LiC₁₂ in #191, ultrathin sheet, 2L; PBE+D3(BJ); WF 3.3 eV
ordered In₀.₃₇₅Ga₀.₆₂₅N in #156, Cd on the Ga site (Cd_Ga) (site 3 of 5), 1 in every 15 substituted; PET-OMat-S (machine-learned potential); substitution energy E_sub 2.7 eV